Computed values

the formation of the GeH2Cl⁺/Cl⁻ ion pair in electron collisions with free GeH2Cl2 molecules was studied in B2GP-PLYP-D3(BJ)//ωB97X-D3(BJ) (remark: not checked against measurements), where its thermodynamic energy threshold E_thr at 0 K equals 8.48 eV.
Within CCSD(T)//ωB97X-D3(BJ), the gas-phase ion-pair formation e⁻ + NbI3 → NbI2⁺ + I⁻ + e⁻ (remark: not checked against measurements) is found to have a thermodynamic energy threshold E_thr at 0 K of 7.61 eV.
Within ωB97M-V//ωB97X-D3(BJ), the gas-phase dissociative ionization e⁻ + MeNHNH2 → NHMe + NH2⁺ + 2 e⁻ (parent molecule: methylhydrazine) is found to have a thermodynamic energy threshold E_thr at 0 K of 13.82 eV.
the neutral H loss channel in DEA to gaseous BH2(NH3) leaving BH(NH3)⁻ as a loosely bound complex was studied in CCSD(T)//ωB97X-D3(BJ) (remark: not checked against measurements), where its thermodynamic energy threshold E_thr at 0 K equals 4.27 eV.
the gas-phase dissociative ionization e⁻ + SiCl2(NHtBu) → SiCl(NHtBu) + Cl⁺ + 2 e⁻ was studied in PBE0-D3(BJ)//ωB97X-D3(BJ) (remark: not checked against measurements), where its thermodynamic energy threshold E_thr at 0 K equals 15.82 eV.
the gas-phase dissociative electron attachment e⁻ + SnF(OH) → SnF + OH⁻ was studied in PBE0-D3(BJ)//ωB97X-D3(BJ) (remark: not checked against measurements), where its thermodynamic energy threshold E_thr at 0 K equals 2.42 eV.
Within r2SCAN-D4//ωB97X-D3(BJ), the gas-phase dissociative electron attachment e⁻ + RuMeCl3 → RuCl3 + CH3⁻ (remark: not checked against measurements; a ground state's spin is unsure) is found to have a thermodynamic energy threshold E_thr at 0 K of 2.06 eV.
Within ωB97M-V//ωB97X-D3(BJ), the gas-phase ion-pair formation e⁻ + GeMe3(CH2Ph) → GeMe3⁺ + CH2Ph⁻ + e⁻ (remark: not checked against measurements) is found to have a thermodynamic energy threshold E_thr at 0 K of 8.35 eV.
the gas-phase dissociative ionization e⁻ + SFBr → SF + Br⁺ + 2 e⁻ was studied in CCSD(T)//ωB97X-D3(BJ) (remark: not checked against measurements), where its thermodynamic energy threshold E_thr at 0 K equals 13.91 eV.
the gas-phase dissociative ionization e⁻ + Zr(allyl)Cl3 → ZrCl3 + allyl⁺ + 2 e⁻ was studied in PBE0-D3(BJ)//ωB97X-D3(BJ) (remark: not checked against measurements), where its thermodynamic energy threshold E_thr at 0 K equals 10.87 eV.
Within PBE0-D3(BJ)//ωB97X-D3(BJ), the reaction CoCl(NH2)(g) + e⁻ → CoCl(g) + NH2⁺(g) + 2e⁻ (remark: not checked against measurements) is found to have a thermodynamic energy threshold E_thr at 0 K of 14.47 eV.
Within ωB97M-V//ωB97X-D3(BJ), the gas-phase ion-pair formation e⁻ + BMe(PH3) → B(PH3)⁺ + CH3⁻ + e⁻ (remark: not checked against measurements; a ground state's spin is unsure) is found to have a thermodynamic energy threshold E_thr at 0 K of 10.31 eV.
the formation of the GeO⁺/Br⁻ ion pair in electron collisions with free GeOBr molecules was studied in r2SCAN-D4//ωB97X-D3(BJ) (remark: not checked against measurements), where its thermodynamic energy threshold E_thr at 0 K equals 8.78 eV.
the gas-phase dissociative electron attachment e⁻ + FeO(OH)2 → FeO(OH) + OH⁻ was studied in r2SCAN-D4//ωB97X-D3(BJ) (remark: not checked against measurements; the double hybrid and the other functionals disagree; a ground state's spin is unsure), where its thermodynamic energy threshold E_thr at 0 K equals 1.80 eV.
the dissociative (e,2e) reaction of gas-phase WFCl3 leading to neutral WCl3 and the F⁺ ion was studied in ωB97M-V//ωB97X-D3(BJ) (remark: not checked against measurements), where its thermodynamic energy threshold E_thr at 0 K equals 22.51 eV.
Within ωB97M-V//ωB97X-D3(BJ), the gas-phase ion-pair formation e⁻ + HNMe2 → NHMe⁺ (rearranged) + CH3⁻ + e⁻ (parent molecule: dimethylamine) (remark: not checked against measurements) is found to have a thermodynamic energy threshold E_thr at 0 K of 9.32 eV.